[RPBE on r²SCAN+rVV10 geometries] Cr adatom on freestanding h-BN monolayer with one B vacancy and 3 O substituents on its rim (remark: not checked against measurements; assumes that the spin changes freely): through-sheet diffusion barrier from where the atom lands = 2.32 eV
[r²SCAN+rVV10] Mo(110) with 1/4 ML of substitutional Sb in the topmost layer (remark: the added element's arrangement is assumed): work function = 4.38 eV